Relaxed structures from a DFT study of Cd on Al's site at the Al core of the 30° Shockley partial in AlSb (F-43m)

They can include metastable forms and reference structures, such as a clean host or a free molecule. Learned potentials proposed many of the starting structures, and made any amorphous part.

The defect in the dipole's cell (Al287CdSb288, net moment 1 μB), relaxed in r2SCAN:
576
Lattice="23.3494 -21.4254 1.0394 22.1577 21.4254 -0.9375 0 0 17.4789" pbc="T T T"
Sb 13.61 10.24 -0.394
Al 16.152 11.122 -0.264
Al 31.294 11.151 -0.33
Sb 18.73 6.68 -0.21
Sb 26.31 6.672 -0.168
Al 21.257 7.564 -0.171
Al 28.82 7.569 -0.22
Sb 21.23 10.239 -0.192
Sb 28.79 10.238 -0.235
Al 23.754 11.127 -0.183
Sb 16.182 13.805 -0.241
Sb 23.758 13.802 -0.15
Al 18.72 14.695 -0.164
Al 26.278 14.698 -0.179
Sb 23.868 3.107 -0.079
Al 18.797 4.007 -0.135
Al 26.377 4.001 -0.096
Sb 18.787 17.372 -0.082
Sb 26.309 17.372 -0.1
Al 16.55 0.447 0.043
Al 21.326 18.282 -0.048
Sb 14.086 -0.477 0.101
Al 24.008 0.436 0.053
Al 14.126 -3.156 0.287
Al 29.245 -3.135 0.281
Sb 31.902 -7.578 0.435
Al 11.684 -6.839 0.497
Al 34.435 -6.639 0.541
Sb 11.692 -4.211 0.503
Sb 34.451 -3.935 0.45
Sb 9.138 -7.621 0.642
Al 6.658 -3.134 0.777
Al 37.013 -3.067 0.889
Sb 6.729 -0.447 0.958
Al 4.272 0.477 1.038
Sb 44.878 -0.462 1.15
Al 42.386 0.452 1.201
Sb 37.166 -0.393 1.286
Sb 4.612 3.138 1.316
Al 7.185 3.999 1.401
Sb 7.239 6.682 1.499
Al 37.575 4.085 1.593
Sb 37.62 6.745 1.645
Al 9.791 7.537 1.701
Sb 12.436 3.065 1.822
Sb 35.063 3.276 1.816
Al 32.565 7.666 1.835
Sb 32.56 10.315 1.846
Al 12.342 11.158 1.767
Sb 14.91 6.674 1.869
Sb 17.431 10.239 1.932
Al 14.962 3.994 1.952
Al 30.146 4.017 2.033
Sb 22.527 6.674 2.023
Sb 30.086 6.692 1.959
Al 17.445 7.561 1.96
Al 25.045 7.561 2.017
Sb 25.013 10.234 2
Al 19.962 11.127 1.99
Al 27.529 11.124 1.959
Sb 19.98 13.804 2.021
Sb 27.523 13.793 1.99
Al 22.508 14.699 2.044
Sb 10.408 -0.661 2.073
Sb 20.078 3.114 2.073
Sb 27.645 3.111 2.096
Al 22.596 4 2.094
Sb 22.562 17.374 2.128
Al 25.087 18.285 2.11
Sb 32.721 -0.458 2.19
Al 12.794 0.43 2.241
Al 20.247 0.446 2.244
Al 27.764 0.439 2.248
Al 22.92 -17.388 2.346
Sb 25.271 -0.463 2.256
Sb 17.745 -0.449 2.277
Sb 20.397 -18.294 2.374
Sb 22.992 -14.713 2.434
Sb 22.921 -4.017 2.383
Al 17.875 -3.12 2.399
Al 25.438 -3.133 2.397
Al 17.973 -13.798 2.494
Al 25.521 -13.825 2.451
Sb 17.976 -11.13 2.527
Sb 25.544 -11.148 2.483
Al 28.077 -10.267 2.536
Al 20.493 -10.245 2.48
Sb 20.467 -7.574 2.465
Sb 28.066 -7.589 2.509
Al 15.421 -6.694 2.541
Al 22.985 -6.69 2.453
Sb 15.375 -4.024 2.482
Sb 30.552 -4.021 2.501
Al 30.597 -6.7 2.593
Al 10.399 -3.256 2.64
Al 33.075 -3.088 2.559
Al 35.044 0.728 2.599
Sb 33.164 -11.19 2.695
Al 12.936 -10.274 2.669
Sb 12.925 -7.619 2.699
Sb 35.714 -7.568 2.752
Al 7.876 -6.743 2.845
Sb 7.887 -4.084 2.914
Al 38.262 -6.707 2.968
Sb 38.322 -4.024 3.043
Al 40.885 -3.145 3.148
Al 8.179 0.439 3.076
Sb 3.077 -0.459 3.222
Al 0.593 0.46 3.271
Sb 41.14 -0.472 3.363
Al 38.648 0.411 3.422
Sb 8.497 3.08 3.577
Sb 38.804 3.106 3.722
Al 36.366 7.624 3.849
Al 11.076 3.905 3.94
Sb 11.074 6.611 3.915
Al 33.865 4.194 4.015
Sb 33.828 6.831 4.003
Al 13.608 7.544 4.03
Sb 13.612 10.241 3.975
Al 31.3 11.166 4.049
Al 28.824 7.579 4.146
Sb 28.794 10.249 4.136
Al 16.151 11.127 4.103
Sb 16.177 13.811 4.123
Sb 16.259 3.109 4.177
Sb 31.427 3.116 4.202
Al 18.789 3.999 4.238
Sb 18.725 6.674 4.161
Sb 26.314 6.678 4.204
Al 21.253 7.562 4.2
Sb 21.23 10.238 4.179
Al 23.755 11.13 4.187
Sb 23.766 13.806 4.219
Al 18.717 14.694 4.208
Al 26.287 14.703 4.191
Sb 23.874 3.111 4.292
Al 26.382 4.005 4.272
Sb 18.778 17.372 4.293
Sb 26.337 17.38 4.268
Al 21.316 18.28 4.325
Sb 21.529 -0.452 4.433
Al 16.433 0.443 4.434
Al 24.028 0.441 4.432
Al 31.524 0.424 4.4
Sb 24.167 -18.288 4.522
Al 26.707 -17.387 4.546
Sb 13.92 -0.467 4.521
Sb 29.027 -0.46 4.452
Al 19.149 -17.391 4.575
Sb 26.782 -14.71 4.637
Al 21.735 -13.818 4.627
Sb 24.257 -7.58 4.646
Sb 19.146 -4.015 4.584
Sb 26.726 -4.024 4.602
Al 21.655 -3.123 4.559
Sb 19.215 -14.714 4.66
Al 29.325 -13.831 4.712
Sb 21.751 -11.142 4.662
Sb 29.359 -11.146 4.733
Al 24.276 -10.255 4.664
Al 16.72 -10.244 4.722
Sb 16.695 -7.577 4.713
Al 19.206 -6.686 4.651
Al 26.785 -6.699 4.679
Al 14.099 -3.136 4.66
Al 29.249 -3.125 4.65
Sb 14.213 -11.149 4.821
Sb 31.914 -7.564 4.799
Sb 34.479 -3.913 4.796
Al 31.9 -10.262 4.854
Al 11.639 -6.7 4.874
Al 34.447 -6.623 4.899
Sb 11.603 -4.022 4.883
Sb 9.131 -7.599 5.019
Al 6.704 -3.147 5.143
Al 37.068 -3.111 5.23
Al 35.12 0.728 5.229
Sb 6.92 -0.465 5.274
Al 4.412 0.455 5.381
Sb 44.839 -0.463 5.536
Sb 37.441 -0.475 5.637
Al 42.353 0.455 5.584
Sb 4.633 3.128 5.678
Al 7.197 3.996 5.754
Al 37.614 4.1 5.924
Sb 7.247 6.681 5.858
Sb 37.635 6.756 6.008
Sb 35.128 3.244 6.136
Al 9.796 7.538 6.065
Al 12.342 11.162 6.134
Sb 12.404 3.048 6.204
Sb 14.901 6.661 6.242
Al 32.574 7.648 6.208
Sb 32.564 10.301 6.219
Al 14.943 3.975 6.328
Sb 30.088 6.691 6.325
Al 17.437 7.554 6.329
Sb 17.427 10.234 6.298
Al 27.526 11.123 6.33
Sb 20.08 3.116 6.441
Al 30.149 4.017 6.365
Sb 22.525 6.676 6.393
Al 25.043 7.563 6.385
Sb 25.01 10.235 6.37
Al 19.96 11.124 6.36
Sb 19.981 13.802 6.39
Sb 27.517 13.791 6.365
Al 22.509 14.699 6.411
Sb 32.991 -0.382 6.541
Sb 27.65 3.111 6.464
Al 22.597 4.003 6.462
Sb 22.567 17.375 6.492
Al 25.093 18.289 6.471
Sb 17.76 -0.454 6.6
Sb 25.292 -0.457 6.639
Al 20.254 0.447 6.591
Al 27.794 0.441 6.625
Sb 20.395 -18.292 6.742
Al 22.919 -17.385 6.717
Al 12.645 0.413 6.72
Sb 22.991 -14.709 6.803
Al 25.52 -13.814 6.821
Sb 20.471 -7.569 6.839
Al 22.99 -6.686 6.825
Sb 15.375 -4.031 6.835
Sb 22.928 -4.013 6.757
Al 17.874 -3.124 6.758
Al 25.447 -3.129 6.769
Al 17.986 -13.79 6.859
Sb 17.981 -11.123 6.898
Sb 25.549 -11.137 6.852
Al 28.084 -10.254 6.906
Al 20.499 -10.24 6.852
Sb 28.082 -7.572 6.877
Al 15.424 -6.7 6.899
Sb 30.591 -3.992 6.859
Al 33.119 -3.045 6.903
Al 12.936 -10.281 7.008
Sb 12.926 -7.626 7.01
Al 30.618 -6.678 6.957
Sb 33.166 -11.187 7.062
Sb 35.712 -7.562 7.118
Al 7.869 -6.744 7.227
Al 10.381 -3.25 7.159
Al 38.264 -6.72 7.344
Sb 7.87 -4.089 7.316
Sb 38.323 -4.037 7.424
Al 40.883 -3.145 7.528
Sb 3.111 -0.452 7.541
Al 0.621 0.461 7.61
Al 8.025 0.467 7.559
Sb 10.396 -0.652 7.706
Sb 41.125 -0.469 7.769
Al 38.658 0.491 7.809
Sb 8.465 3.103 7.959
Sb 38.814 3.157 8.089
Al 36.372 7.634 8.209
Al 11.059 3.909 8.319
Al 33.861 4.1 8.326
Sb 11.066 6.614 8.287
Sb 13.61 10.242 8.343
Sb 33.856 6.76 8.357
Al 13.602 7.545 8.4
Al 31.292 11.156 8.414
Sb 16.272 3.109 8.544
Sb 18.727 6.682 8.53
Al 28.819 7.568 8.513
Sb 21.228 10.24 8.55
Sb 28.789 10.237 8.505
Al 16.153 11.118 8.473
Sb 16.184 13.8 8.493
Sb 31.404 3.143 8.568
Al 18.793 4.009 8.605
Al 26.379 4.004 8.636
Sb 26.308 6.675 8.572
Al 21.254 7.566 8.569
Al 23.752 11.13 8.558
Sb 23.756 13.804 8.592
Al 18.721 14.693 8.577
Al 26.276 14.7 8.562
Sb 26.308 17.374 8.642
Al 31.645 0.485 8.697
Sb 23.87 3.109 8.659
Sb 18.789 17.372 8.664
Al 21.329 18.281 8.694
Sb 14.079 -0.477 8.84
Sb 21.501 -0.451 8.804
Sb 29.136 -0.45 8.798
Al 16.542 0.448 8.784
Al 24.007 0.438 8.796
Sb 24.174 -18.288 8.887
Al 19.173 -17.378 8.949
Al 26.715 -17.389 8.906
Al 21.646 -3.121 8.927
Sb 19.222 -14.703 9.031
Sb 26.786 -14.711 9
Al 21.743 -13.811 8.998
Sb 21.759 -11.136 9.031
Al 24.283 -10.248 9.035
Sb 24.269 -7.572 9.015
Al 19.197 -6.683 9.021
Al 26.798 -6.689 9.047
Sb 19.135 -4.011 8.954
Sb 26.75 -4.011 8.969
Al 14.122 -3.154 9.027
Al 29.281 -3.122 9.013
Al 29.33 -13.839 9.077
Sb 29.36 -11.152 9.101
Al 16.713 -10.243 9.091
Sb 16.683 -7.574 9.084
Sb 14.197 -11.13 9.189
Al 31.899 -10.266 9.222
Sb 31.91 -7.567 9.169
Al 11.682 -6.835 9.237
Sb 11.688 -4.208 9.244
Sb 34.459 -3.925 9.165
Al 34.444 -6.638 9.272
Sb 9.136 -7.617 9.386
Al 6.657 -3.131 9.52
Al 37.033 -3.152 9.602
Sb 6.73 -0.444 9.703
Al 4.272 0.477 9.783
Sb 37.351 -0.472 9.946
Sb 44.894 -0.463 9.896
Al 42.41 0.458 9.947
Sb 4.61 3.139 10.056
Al 7.184 3.999 10.14
Sb 7.238 6.682 10.237
Al 37.644 4.112 10.312
Sb 37.63 6.765 10.377
Al 9.791 7.536 10.439
Al 35.104 0.729 10.496
Al 32.58 7.637 10.55
Al 12.34 11.158 10.505
Sb 12.434 3.064 10.562
Sb 35.11 3.331 10.554
Sb 14.909 6.675 10.609
Sb 32.567 10.293 10.574
Al 14.96 3.994 10.692
Sb 30.091 6.691 10.692
Al 17.443 7.563 10.701
Sb 17.428 10.242 10.674
Sb 25.011 10.235 10.739
Al 19.96 11.128 10.732
Al 27.528 11.124 10.697
Sb 27.522 13.793 10.73
Sb 10.404 -0.66 10.822
Sb 20.076 3.115 10.811
Sb 27.646 3.109 10.826
Al 22.594 4.002 10.83
Al 30.141 4.02 10.758
Sb 22.524 6.675 10.762
Al 25.043 7.563 10.756
Sb 19.976 13.806 10.765
Al 22.505 14.699 10.786
Sb 22.559 17.375 10.873
Al 25.085 18.285 10.852
Sb 25.308 -0.458 10.977
Sb 32.83 -0.451 11.007
Sb 17.739 -0.45 11.015
Al 12.789 0.429 10.983
Al 20.24 0.446 10.981
Al 27.815 0.439 10.953
Sb 20.405 -18.288 11.117
Al 22.929 -17.384 11.087
Sb 22.93 -4.012 11.119
Al 17.872 -3.121 11.137
Al 25.45 -3.129 11.131
Sb 22.996 -14.708 11.173
Al 17.989 -13.789 11.231
Al 25.526 -13.82 11.189
Sb 25.55 -11.141 11.222
Al 20.499 -10.24 11.218
Sb 20.472 -7.569 11.202
Sb 28.079 -7.578 11.247
Al 22.991 -6.685 11.19
Sb 15.373 -4.026 11.221
Sb 30.582 -4.005 11.241
Sb 17.981 -11.123 11.264
Al 28.084 -10.259 11.275
Al 15.42 -6.697 11.278
Al 30.614 -6.691 11.333
Al 33.13 -3.123 11.319
Sb 33.163 -11.19 11.432
Al 12.937 -10.279 11.404
Sb 12.924 -7.624 11.436
Al 10.398 -3.253 11.383
Sb 35.709 -7.567 11.493
Al 7.875 -6.741 11.587
Al 38.263 -6.728 11.706
Sb 7.886 -4.082 11.656
Sb 38.321 -4.048 11.787
Al 8.179 0.44 11.823
Al 40.877 -3.144 11.889
Sb 3.073 -0.458 11.969
Al 0.587 0.459 12.025
Sb 41.118 -0.463 12.09
Al 38.647 0.487 12.173
Sb 8.496 3.081 12.317
Sb 38.804 3.157 12.482
Al 36.374 7.62 12.592
Al 11.075 3.905 12.68
Sb 11.073 6.611 12.655
Sb 33.836 6.806 12.724
Sb 13.61 10.242 12.715
Al 33.821 4.164 12.78
Al 13.606 7.545 12.77
Al 16.148 11.13 12.847
Al 31.305 11.154 12.779
Sb 16.259 3.108 12.916
Sb 18.724 6.675 12.901
Sb 26.315 6.676 12.938
Al 21.252 7.562 12.94
Al 28.825 7.578 12.882
Sb 21.229 10.238 12.919
Sb 28.795 10.247 12.872
Al 23.754 11.129 12.928
Sb 16.17 13.816 12.874
Al 18.71 14.7 12.949
Al 26.287 14.702 12.93
Sb 23.872 3.11 13.024
Sb 31.387 3.13 12.952
Al 18.788 4 12.977
Al 26.379 4.004 13.005
Sb 23.765 13.805 12.959
Sb 18.765 17.38 13.039
Sb 26.337 17.379 13.009
Al 24.034 0.44 13.148
Al 21.306 18.282 13.067
Sb 21.533 -0.452 13.16
Sb 29.045 -0.467 13.169
Al 16.43 0.442 13.174
Al 31.529 0.464 13.186
Sb 24.165 -18.289 13.267
Al 19.166 -17.38 13.322
Al 26.706 -17.389 13.288
Sb 19.147 -4.015 13.32
Sb 26.731 -4.023 13.338
Al 21.656 -3.123 13.293
Sb 13.918 -0.469 13.263
Sb 19.22 -14.704 13.403
Sb 26.78 -14.712 13.378
Al 21.741 -13.814 13.366
Sb 21.753 -11.138 13.401
Al 24.278 -10.254 13.402
Sb 24.259 -7.578 13.383
Al 19.207 -6.686 13.388
Al 26.787 -6.7 13.417
Al 14.099 -3.138 13.4
Al 29.258 -3.137 13.392
Al 29.323 -13.835 13.451
Sb 29.355 -11.151 13.473
Al 16.72 -10.245 13.461
Sb 16.695 -7.578 13.45
Sb 31.908 -7.574 13.544
Sb 14.212 -11.152 13.558
Al 31.897 -10.27 13.593
Al 11.64 -6.704 13.613
Sb 11.603 -4.026 13.623
Sb 34.475 -3.933 13.572
Al 34.442 -6.641 13.651
Sb 9.134 -7.609 13.753
Al 6.704 -3.146 13.884
Al 37.068 -3.141 13.978
Sb 6.918 -0.465 14.017
Al 4.41 0.454 14.124
Sb 37.446 -0.515 14.299
Sb 44.805 -0.459 14.279
Al 42.306 0.452 14.343
Sb 4.632 3.127 14.419
Al 7.196 3.995 14.494
Sb 7.245 6.679 14.598
Al 37.613 4.143 14.703
Sb 37.646 6.79 14.762
Al 9.795 7.536 14.805
Cd 35.083 0.69 14.898
Sb 12.404 3.047 14.944
Sb 35.103 3.409 14.929
Al 32.58 7.634 14.946
Sb 32.566 10.291 14.949
Al 12.34 11.158 14.877
Sb 14.9 6.66 14.982
Sb 17.426 10.235 15.04
Al 14.944 3.975 15.067
Al 30.124 4.029 15.134
Sb 22.528 6.673 15.13
Sb 30.085 6.698 15.063
Al 17.437 7.555 15.07
Al 25.046 7.56 15.123
Sb 25.012 10.232 15.108
Al 19.959 11.125 15.099
Al 27.529 11.12 15.068
Sb 19.978 13.803 15.127
Sb 27.519 13.788 15.103
Sb 20.082 3.114 15.179
Sb 27.633 3.108 15.199
Al 22.599 4.001 15.199
Al 22.508 14.699 15.15
Sb 22.564 17.375 15.23
Al 25.09 18.288 15.209
Sb 17.766 -0.455 15.336
Al 20.261 0.446 15.324
Al 27.771 0.436 15.341
Sb 25.274 -0.462 15.357
Sb 32.711 -0.515 15.388
Sb 20.383 -18.297 15.493
Al 22.91 -17.391 15.461
Sb 22.983 -14.716 15.546
Sb 22.924 -4.014 15.493
Al 17.876 -3.125 15.495
Al 25.442 -3.132 15.504
Al 12.648 0.413 15.464
Al 17.997 -13.772 15.605
Al 25.513 -13.825 15.561
Sb 17.986 -11.11 15.64
Sb 25.537 -11.149 15.592
Al 28.071 -10.275 15.647
Al 20.502 -10.235 15.591
Sb 20.471 -7.566 15.577
Sb 28.057 -7.599 15.618
Al 15.425 -6.702 15.638
Al 22.99 -6.686 15.563
Sb 15.376 -4.032 15.573
Sb 30.542 -4.049 15.613
Al 12.937 -10.285 15.749
Sb 12.927 -7.63 15.749
Al 30.588 -6.722 15.705
Al 33.066 -3.137 15.687
Sb 33.164 -11.191 15.803
Sb 35.707 -7.569 15.869
Al 10.382 -3.254 15.899
Al 7.872 -6.75 15.961
Al 38.253 -6.709 16.097
Sb 7.872 -4.094 16.052
Sb 38.3 -4.026 16.197
Al 40.86 -3.138 16.274
Sb 3.101 -0.453 16.278
Al 0.608 0.458 16.346
Al 8.025 0.468 16.299
Sb 10.395 -0.654 16.452
Sb 41.043 -0.458 16.526
Al 38.535 0.462 16.594
Sb 8.466 3.103 16.699
Sb 38.781 3.138 16.85
Sb 11.066 6.614 17.028
Al 36.36 7.637 16.968
Al 11.06 3.91 17.058
Al 33.829 4.146 17.136
Sb 33.832 6.798 17.128
Al 13.603 7.544 17.14
Sb 16.275 3.109 17.283
Sb 31.38 3.137 17.311
Sb 21.501 -0.452 17.54
Al 31.473 0.466 17.495
Sb 24.171 -18.291 17.628
Al 26.712 -17.392 17.646
Sb 29.002 -0.468 17.554
Al 19.141 -17.39 17.696
Sb 26.782 -14.715 17.74
Al 21.733 -13.82 17.74
Sb 19.135 -4.011 17.693
Sb 26.721 -4.028 17.711
Al 21.646 -3.123 17.665
Sb 19.212 -14.712 17.776
Al 29.327 -13.844 17.817
Sb 29.355 -11.159 17.842
Sb 21.75 -11.144 17.772
Al 24.274 -10.258 17.775
Al 16.711 -10.241 17.834
Sb 16.683 -7.573 17.825
Sb 24.255 -7.583 17.755
Al 19.198 -6.683 17.761
Al 26.781 -6.703 17.789
Sb 14.195 -11.127 17.934
Al 31.895 -10.273 17.964
